DFT results

With r2SCAN, we obtain for Co2AuAl3 (P4/mmm) an absolute value of eQV_zz/h at the gold nucleus of 118 MHz and a highest-frequency Au NQR line of 59.1 MHz.
Calculations on FrMn2F6 (Imma) with r2SCAN+U yield a total m_s (with SOC) of 9.00 μB per formula unit.
With r2SCAN, we obtain for MgRhCuAu (Pmmm) an Au-site V_zz of 23.7 ×10²¹ V/m² and an electric field gradient asymmetry η at the gold nucleus of 0.27.
Calculations on RhAu2Sn4 (C2/m) with r2SCAN yield an Au-site V_zz of -19.5 ×10²¹ V/m², an electric field gradient asymmetry η at the gold nucleus of 0.15, an absolute value of eQV_zz/h at the gold nucleus of 258 MHz and a highest-frequency Au NQR line of 130 MHz.